Calculated properties

compound, symmetry, case, method, remark, result
Hf2Ti3Rh, R-3m, "neutral antisite Hf on the Rh sublattice, 24-atom host supercell", r2SCAN meta-GGA, -, electronic density of states near the Fermi level (within about 0.4 eV) 1.149 states/eV per atom
Y2ZrSb3, I4/mmm, -, DFT (PBEsol), -, electronic density of states near the Fermi level (within about 0.4 eV) 0.392 states/eV per atom
FeCo3Ni3, P63/m, "neutral Ni-on-Co antisite, 28-atom cell", HSE12s, "doubtful: the cells may be in different spin or electronic states, so their differences needn't come from the stated change", electronic density of states near the Fermi level (within about 0.4 eV) 0.233 states/eV per atom; degree of spin polarisation around E_F -13.20 %; net spin magnetisation per cell 47.74 μ_B; maximum site-projected spin moment 3.524 μ_B
Co2AuAgSn4, P2/m, "neutral antisite Co on the Sn sublattice (next to 2 Ag, 1 Au, 3 Co and 3 Sn), 32-atom host supercell", DFT-LDA, -, electronic density of states near the Fermi level (within about 0.4 eV) 0.737 states/eV per atom; degree of spin polarisation around E_F -10.45 %; net spin magnetisation per cell 3.095 μ_B; maximum site-projected spin moment 1.769 μ_B
Ta3AlC2, P63/mmc, "In substituting for Ta (3-fold site), 1 in 24", DFT (PBEsol), -, electronic density of states near the Fermi level (within about 0.4 eV) 0.260 states/eV per atom
LaRh6Si3Sb, P-6m2, -, DFT (PBEsol), -, electronic density of states near the Fermi level (within about 0.4 eV) 0.412 states/eV per atom
Rh3Ga4, R-3m, "neutral vacant Ga site (11-fold site), 28-atom host supercell", HSE06 hybrid DFT, -, electronic density of states near the Fermi level (within about 0.4 eV) 0.355 states/eV per atom
Ti5Ni4P4, P-1, "neutral vacant Ti site (4-fold site), 26-atom host supercell", DFT (PBEsol), doubtful: it relaxed to a cell whose proportions differ from the given one's by over 8%, electronic density of states near the Fermi level (within about 0.4 eV) 0.738 states/eV per atom